Ta1 W4 Zr1 (F-43m); DFT-r2SCAN; Zr-4d N(E_F) per eV per Zr atom 0.34; Ta-5d N(E_F) per eV per Ta atom 0.36; W-5d N(E_F) per eV per W atom 0.37
Sr8AgZn2 (Cm); DFT-r2SCAN; Sr-4d N(E_F) per eV per Sr atom 0.79; Ag-4d N(E_F) per eV per Ag atom 0.024; Zn-3d N(E_F) per eV per Zn atom 0.005
ZrNiAl-type ErPdAl; DFT-r2SCAN; Er-5d N(E_F) per eV per Er atom 0.82; Pd-4d N(E_F) per eV per Pd atom 0.19; Al-3p N(E_F) per eV per Al atom 0.64
Cu1 Dy1 Si1 (P63/mmc); DFT-r2SCAN; Dy-5d N(E_F) per eV per Dy atom 0.71; Cu-3d N(E_F) per eV per Cu atom 0.077; Si-3p N(E_F) per eV per Si atom 0.17
Fe1 Ga3 Y1 (Pm-3m); DFT-r2SCAN; Y-4d N(E_F) per eV per Y atom 0.31; Fe-3d N(E_F) per eV per Fe atom 1.11; Ga-4s N(E_F) per eV per Ga atom 0.035; Ga-4p N(E_F) per eV per Ga atom 0.18
Cu2 Sn4 Y3 (C2/m); DFT-r2SCAN; Y-4d N(E_F) per eV per Y atom 0.48; Cu-3d N(E_F) per eV per Cu atom 0.066; Sn-5s N(E_F) per eV per Sn atom 0.012; Sn-5p N(E_F) per eV per Sn atom 0.20
Sc3Hf5P8 (R-3m); DFT-r2SCAN; Sc-3d N(E_F) per eV per Sc atom 0.42; Hf-5d N(E_F) per eV per Hf atom 0.63; P-3p N(E_F) per eV per P atom 0.11
Nb3 S6 Ti1 (P6322); DFT-r2SCAN; Ti-3d N(E_F) per eV per Ti atom 0.22; Nb-4d N(E_F) per eV per Nb atom 0.022; S-3p N(E_F) per eV per S atom 0.004